Simulation summary

* ligand-loss step in which adsorbed Al(N(CH3)2)(Cp) sheds its Cp ring, which stays adsorbed, leaving Al(N(CH3)2)*, on the Ni2Al3(10-11) surface terminated by Al: harmonic transition-state theory on optB88-vdW//rev-vdW-DF2 (remark: the same calculation in rev-vdW-DF2 missed its lab check on barriers) log₁₀ of the forward rate constant k_f (s⁻¹) at 200 °C 6.3, log₁₀ of the forward rate constant k_f (s⁻¹) at 300 °C 7.6, log₁₀ of the forward rate constant k_f (s⁻¹) at 400 °C 8.5, log10 of the reverse rate coefficient in s⁻¹ per surface site at 300 °C, for unit coverages of the reacting species 5.4
* aqueous cleavage of the Si-O bond of Si(OH)3-OAs(OH)2 (a cluster model of arsenic-doped oxide) by F⁻ with NH4⁺, 3 further explicit waters, etchant at 1 mol/L, its parts already together, associative path: PBE0-D3(BJ)/SMD//B3LYP-D4 (remark: this method missed its lab check; the change with temperature is unreliable) log10(k_Eyring/s⁻¹) per bond at 80 °C with 1 mol/L pre-associated etchant 4.5
* Mg adatom at a close-packed W(110) step: transition-state theory on PBEsol with r²SCAN+rVV10's prefactor (remark: the same calculation in r2SCAN+rVV10 missed its lab check on barriers) rate constant k(25 °C) per path for terrace hops 2.5e+08 s⁻¹, rate constant k(100 °C) per path for terrace hops 1.7e+09 s⁻¹, rate constant k(250 °C) per path for terrace hops 1.4e+10 s⁻¹, rate constant k(400 °C) per path for terrace hops 4.8e+10 s⁻¹
* reaction ZrCp2Cl2* + SiCl3* → ZrCp2Cl* + SiCl4* on Si-terminated ZrSi2(021) (axes c < a < b): harmonic transition-state theory on r²SCAN+rVV10//rev-vdW-DF2 (remark: the same calculation in rev-vdW-DF2 missed its lab check on barriers; a lower minimum than the products' lies just after the saddle) log10 of the reverse rate coefficient in s⁻¹ per surface site at 300 °C, for unit coverages of the reacting species 12.7
* the aqueous oxidation of the Si-Si bond of SiH-Si at a corner of a ten-atom cage cut from silicon and capped with H, as on a (111) face (a cluster model of silicon) by ClO⁻, 3 further explicit waters, etchant at 1 mol/L, multistep oxidation: r²SCAN-D4/SMD//B3LYP-D4 (remark: this method missed its lab check; the change with temperature is unreliable; only the oxidant's O transfer was searched, and its Cl transfer may be much faster) log10 of the per-bond transition state theory rate in s⁻¹ at 80 °C in 1 M etchant 4.9
* AlSb(110) clean surface, reaction InCH3(g) → InCH3* (adsorption of a growth species), 1.61 nm² cell: r²SCAN+rVV10 (remark: not checked against measurements) reaction energy for adsorption (negative if exothermic) -1.90 eV
* monoclinic HfO2, complex formed by a S dopant on an O site and a Ba dopant on a Hf site, charge -2, on the O site with 3 Hf at 2.04 to 2.14 Å, atom: Hf with 6 O at 2.02 to 2.25 Å and 1 S at 2.44 Å, 2.4 Å from the defect: HSE06 ΔSCF on r²SCAN geometries (remark: such values missed their lab check, which had only other elements; the frozen core may make Hf's shifts 10 to 20% too large) ΔE_B(Hf 4f) relative to the perfect crystal -0.70 eV
* amorphous oxide with a metal composition of In:Ga:Zn = 1:3:6, Zn atom (bonded to 4 O; 3.57 Å from the defect) at an O vacancy with one H 2.5 Å away (charge -1; as H on metal; the missing O was bonded to 1 Ga and 2 Zn; the metals nearest to the vacant site are Zn at 1.3 Å, Ga at 1.7 Å, Ga at 2.8 Å, Zn at 2.9 Å and Zn at 3.4 Å): r²SCAN (remark: not checked against measurements; a learned potential made the glass; metals trap two of the electrons, and in HSE06 such forms are almost never as stable as charge +1; without the cell's charged background, about 0.2 eV higher per unit of positive charge; with the core hole its sign may differ) Zn 1s XPS binding energy shift (initial-state approximation) referenced to the mean of all Zn sites in the defect-free film 0.40 eV, initial-state chemical shift of the Zn 1s XPS binding energy from the same atom's defect-free value 0.05 eV
* gas-phase reaction MoOCl4 + Si(OCH3)(OSiH3)3 → MoO(CH3O)Cl3 + SiCl(OSiH3)3, second reactant: a molecular model of a methoxy group; surface modeled: silica: ωB97M-V//ωB97X-D3(BJ) (remark: not checked against measurements) Gibbs free energy of reaction at 100 °C and 1 bar -22.8 kJ mol⁻¹, Gibbs free energy of reaction at 200 °C and 1 bar -22.8 kJ mol⁻¹, Gibbs free energy of reaction at 300 °C and 1 bar -22.9 kJ mol⁻¹, Gibbs free energy of reaction at 400 °C and 1 bar -23.0 kJ mol⁻¹
* pre-reaction complex of the gas-phase protolysis Ti(OH)Cl3 + H2O → Ti(OH)2Cl2 + HCl, singlet: ωB97X-D3(BJ) r(Ti–Cl) of the scissile bond 2.25 Å, Mayer bond order of the reaction's scissile Ti–Cl bond 0.99, r(H–O) of the scissile bond 0.97 Å, Mayer bond order of the reaction's scissile H–O bond 0.95, titanium–oxygen distance for the bond that the reaction forms 2.29 Å, Mayer bond order of the Ti–O bond formed in the reaction 0.35
* O-on-As defect near the interface of Al2O3 on an As-terminated In0.5Ga0.5As(001) substrate, 9.4 Å into the In0.5Ga0.5As from interface 2, the lower As-terminated (001) face of In0.5Ga0.5As against Al2O3, at a site bonded to 2 Ga + 2 In: HSE06 (remark: one site in one model; one charge is only metastable; this method missed its lab check; includes rebonding) mass-weighted structural difference between the equilibrium geometries in charge states +1 and -1 15.0 amu^½ Å
* interstitial oxygen in amorphous indium gallium zinc oxide (In:Ga:Zn = 5:1:6), at a site where it rests at charge 0 as a peroxide ion, with O bonded to Zn at 1.97 Å, Zn at 1.99 Å, and O bonded to In at 2.15 Å, In at 2.24 Å: r²SCAN (remark: a learned potential made the glass; not checked against measurements, and a related check on crystals missed; a single hole may be bound too weakly; one site in one model; includes a lasting rearrangement of the glass; a lower form of another sort isn't counted) (−/2−) CTL below the CBM 0.88 eV, (−/2−) CTL above the VBM 0.22 eV
* Ge(100)-(2×1) with every dimer capped by one OH and one H, the OH groups aligned on one side of the row, F atom (bonded to Ge of the surface; one of 2 alike) of reacted F2 (split into 2 × F (on Ge)), coverage 0.78 per nm²: r²SCAN+rVV10 (remark: other products may be lower) length of the F-Ge bond to the substrate 1.75 Å, vertical offset Δz from the highest non-H atom of the pre-adsorption surface 0.2 Å
* SiF2I2* → SiF2I* + I* on the Si-terminated (10-11) surface of hexagonal MoSi2: optB88-vdW//rev-vdW-DF2 (remark: not checked against measurements; the surface itself rearranges) surface reaction energy ΔE, each adsorbate in its own cell -1.30 eV
* gaseous Cr(CO)4(OH2)⁻, doublet, anion of: aquatetracarbonylchromium: ωB97X-D3(BJ) max Hirshfeld ρ_spin on one CO ligand 0.23, net Hirshfeld spin on the aqua (H2O) ligand 0.03
* the aqueous equilibrium [Cr(NO3)(H2O)5]²⁺ ⇌ [Cr(NO3)(OH)(H2O)4]⁺ + H⁺, ligand, in any protonation state: nitrate: r²SCAN-D4/SMD//B3LYP-D4 with 12 explicit outer waters (remark: the same calculation in ωB97M-V/SMD missed its lab check; the method's mean absolute error on like measurements is 2.6 log units) dissociation constant (pKa, 25 °C) -1.1